First-principles data

| Compound | Symmetry | Functional | Result |
|---|---|---|---|
| AgGaO4Pd | Imma, no. 74 | r2SCAN | occupation n_4p per Ga atom 0.7; barycentre of the filled part of the Ga 4p band referenced to the valence band edge Ev -4.84 eV; occupation n_2p per O atom 4.9; barycentre of the filled part of the O 2p band referenced to the valence band edge Ev -4.04 eV |
| Ge2Sb2Te5 | Cm | r²SCAN+rVV10 | occupation n_4s per Ge atom 1.8; occupied Ge 4s band centre relative to EF -7.49 eV; occupation n_4p per Ge atom 2.2; occupation n_5s per Sb atom 1.9; occupied Sb 5s band centre relative to EF -9.10 eV; occupation n_5p per Sb atom 2.8 |
| La4Ir2Sb | Cmcm | r2SCAN | occupation n_5s per Sb atom 1.5; occupied Sb 5s band centre relative to EF -9.01 eV; occupation n_5p per Sb atom 3.8; occupied Sb 5p band centre relative to EF -2.19 eV |
| C14H18Br2N2 | P1, no. 1 | r²SCAN+rVV10 | occupation n_2p per C atom 2.9; barycentre of the filled part of the C 2p band referenced to the valence band edge Ev -5.14 eV; occupation n_1s per H atom 0.7; barycentre of the filled part of the H 1s band referenced to the valence band edge Ev -5.75 eV; occupation n_2p per N atom 3.2; barycentre of the filled part of the N 2p band referenced to the valence band edge Ev -6.94 eV |
| Ba4Y3F17 | P1 | r2SCAN | occupation n_5p per Ba atom 5.9; barycentre of the filled part of the Ba 5p band referenced to the valence band edge Ev -8.69 eV; occupation n_4d per Y atom 0.9; barycentre of the filled part of the Y 4d band referenced to the valence band edge Ev -2.66 eV; occupation n_2p per F atom 5.7; barycentre of the filled part of the F 2p band referenced to the valence band edge Ev -1.73 eV |
| In3Mg2Sn3 | Pmmm, no. 47 | r2SCAN | occupation n_5p per Sn atom 2.7; occupied Sn 5p band centre relative to EF -3.02 eV |
| Ge3Pd4Sn | Pm, no. 6 | r2SCAN | occupation n_4d per Pd atom 9.2; occupied Pd 4d band centre relative to EF -3.90 eV; occupation n_5s per Sn atom 1.4; occupied Sn 5s band centre relative to EF -7.81 eV; occupation n_5p per Sn atom 2.5; occupied Sn 5p band centre relative to EF -3.77 eV |
| NiPdZn6 | P4/mmm, no. 123 | r2SCAN | occupation n_3d per Ni atom 9.1; occupied Ni 3d band centre relative to EF -1.80 eV; occupation n_4d per Pd atom 9.6; occupied Pd 4d band centre relative to EF -3.62 eV; occupation n_3d per Zn atom 10; occupied Zn 3d band centre relative to EF -7.82 eV |
| CaIn4LaRh2 | Amm2, no. 38 | r2SCAN | occupation n_5s per In atom 1.1; occupied In 5s band centre relative to EF -5.95 eV; occupation n_5p per In atom 2.1; occupied In 5p band centre relative to EF -2.73 eV |
| AuC2SV4 | P-6m2, no. 187 | r2SCAN | occupation n_3d per V atom 3.9; occupied V 3d band centre relative to EF -2.95 eV; occupation n_5d per Au atom 9.6; occupied Au 5d band centre relative to EF -4.71 eV; occupation n_2p per C atom 3.3; occupied C 2p band centre relative to EF -4.69 eV |
| IrPtRhTi | Pmmm, no. 47 | r2SCAN | occupation n_5d per Pt atom 8.8; occupied Pt 5d band centre relative to EF -4.21 eV |
| Au2Ca3Ge3 | Cmcm, no. 63 | r2SCAN | occupation n_5d per Au atom 9.7; occupied Au 5d band centre relative to EF -4.99 eV; occupation n_4s per Ge atom 1.6; occupied Ge 4s band centre relative to EF -8.39 eV; occupation n_4p per Ge atom 3.6; occupied Ge 4p band centre relative to EF -2.44 eV |
| BaIn6Pd | P4/mmm, no. 123 | r2SCAN | occupation n_5p per In atom 2.2; occupied In 5p band centre relative to EF -3.02 eV |
| Cl9Cs3Zr2 | P6_3/mmc, no. 194 | r²SCAN+rVV10 | occupation n_5p per Cs atom 6.0; barycentre of the filled part of the Cs 5p band referenced to the valence band edge Ev -9.13 eV; occupation n_4d per Zr atom 2.6; barycentre of the filled part of the Zr 4d band referenced to the valence band edge Ev -3.88 eV; occupation n_3p per Cl atom 5.5; barycentre of the filled part of the Cl 3p band referenced to the valence band edge Ev -4.63 eV |
| AgMgPd4 | C2/m, no. 12 | r2SCAN | occupation n_4d per Pd atom 9.5; occupied Pd 4d band centre relative to EF -2.18 eV; occupation n_4d per Ag atom 9.8; occupied Ag 4d band centre relative to EF -4.60 eV |
| Ag2LaRh | I4/mmm, no. 139 | r2SCAN | occupation n_5d per La atom 2.4; occupied La 5d band centre relative to EF -2.50 eV; occupation n_4f per La atom 0.3; occupied La 4f band centre relative to EF -1.82 eV; occupation n_4d per Rh atom 8.5; occupied Rh 4d band centre relative to EF -1.88 eV |
| Au2Ga8Pd3 | Cmmm, no. 65 | r2SCAN | occupation n_4d per Pd atom 9.3; occupied Pd 4d band centre relative to EF -3.87 eV; occupation n_5d per Au atom 9.5; occupied Au 5d band centre relative to EF -5.80 eV; occupation n_4s per Ga atom 1.2; occupied Ga 4s band centre relative to EF -6.58 eV |
| La2S2Se | Cmc2_1, no. 36 | r²SCAN+rVV10 | occupation n_5d per La atom 1.8; occupation n_4f per La atom 0.2; barycentre of the filled part of the La 4f band referenced to the valence band edge Ev -1.60 eV; occupation n_4p per Se atom 4.6; barycentre of the filled part of the Se 4p band referenced to the valence band edge Ev -1.56 eV; occupation n_3p per S atom 4.7 |
| alpha-quartz-type gallium arsenate | - | r2SCAN | occupation n_4s per Ga atom 0.5; barycentre of the filled part of the Ga 4s band referenced to the valence band edge Ev -6.04 eV; occupation n_4p per Ga atom 0.8; barycentre of the filled part of the Ga 4p band referenced to the valence band edge Ev -3.43 eV; occupation n_4s per As atom 0.5; barycentre of the filled part of the As 4s band referenced to the valence band edge Ev -8.17 eV |
| AuKS5 | Ibam, no. 72 | r2SCAN | occupation n_3p per K atom 6.0; barycentre of the filled part of the K 3p band referenced to the valence band edge Ev -13.24 eV; occupation n_5d per Au atom 9.6; barycentre of the filled part of the Au 5d band referenced to the valence band edge Ev -2.84 eV; occupation n_3p per S atom 4.3; barycentre of the filled part of the S 3p band referenced to the valence band edge Ev -3.34 eV |
| Cs2NaO4P | P2_1/m, no. 11 | r2SCAN | occupation n_5p per Cs atom 5.9; barycentre of the filled part of the Cs 5p band referenced to the valence band edge Ev -6.98 eV; occupation n_3p per P atom 1.1; barycentre of the filled part of the P 3p band referenced to the valence band edge Ev -4.26 eV; occupation n_2p per O atom 5.2; barycentre of the filled part of the O 2p band referenced to the valence band edge Ev -1.97 eV |
| Hg3GeO2F6 | P-3m1 | r²SCAN+rVV10 | occupation n_5d per Hg atom 9.8; barycentre of the filled part of the Hg 5d band referenced to the valence band edge Ev -4.30 eV; occupation n_4s per Ge atom 0.5; barycentre of the filled part of the Ge 4s band referenced to the valence band edge Ev -7.86 eV; occupation n_4p per Ge atom 0.7; barycentre of the filled part of the Ge 4p band referenced to the valence band edge Ev -4.72 eV |
| Cs2W2O7 | P21/c | r2SCAN | occupation n_5p per Cs atom 5.9; barycentre of the filled part of the Cs 5p band referenced to the valence band edge Ev -6.38 eV; occupation n_5d per W atom 3.1; barycentre of the filled part of the W 5d band referenced to the valence band edge Ev -3.97 eV; occupation n_2p per O atom 4.9; barycentre of the filled part of the O 2p band referenced to the valence band edge Ev -2.26 eV |
| Ca2Ga7In | P-4m2, no. 115 | r2SCAN | occupation n_5s per In atom 1.0; occupied In 5s band centre relative to EF -6.21 eV; occupation n_5p per In atom 2.1; occupied In 5p band centre relative to EF -4.13 eV; occupation n_4s per Ga atom 1.1; occupied Ga 4s band centre relative to EF -6.85 eV |